{"compound": "CaAuAl", "space_group": "P2₁/m", "method": "r2SCAN", "average volume per atom [Å3/atom]": 21.3}
{"compound": "YAg₄Al₈", "space_group": "I4/mmm", "method": "r2SCAN", "average volume per atom [Å3/atom]": 17.4}